With rev-vdW-DF2, we obtain for adsorbed C2H5 on Ir(111) bearing 1.9 preadsorbed 1,1,1,5,5,5-hexafluoroacetylacetonate (hfac) groups per nm² (1.61 nm² cell, hfac: hexafluoroacetylacetonate) (remark: this method missed its lab check on clean surfaces) a formation energy relative to CH4(g) and H2(g) of 0.81 eV.

With rev-vdW-DF2, we obtain for BCl on Rh(100) (remark: this method missed its lab check) a formation energy relative to BH3(g), HCl(g) and H2(g) of -3.16 eV.